Calculations on Al substituting for Zn (site 2 of 4) in BeZn4Se3Te2 (Imm2) (1 in 12) with r2SCAN yield a lattice constant a of 4.055 Å, a lattice constant b of 4.130 Å, a lattice constant c of 28.81 Å, a mean distance from the doped site to its 4 nearest neighbours of 2.565 Å and a change in volume per atom of 1.314 %.
With HSE12s, we obtain for a Hf<sub>2</sub>Ta<sub>3</sub>VC<sub>6</sub>(100) slab (C2/m, No. 12) (9.4 Å thick film) a calculated band gap of 0.00 eV.
Calculations on a MgVCo<sub>2</sub>(110) slab (P4/mmm, No. 123) (6.1 Å thick film) with PBEsol yield a density of states within about 0.2 eV of the Fermi level of 0.958 states/eV per atom, a spin polarisation near the Fermi level of 6.12 % and a largest spin moment on one atom of 0.381 μB.
Calculations on the (010) surface of V5Si (Cmmm) (12.2 Å film) with PBEsol yield a calculated band gap of 0.00 eV.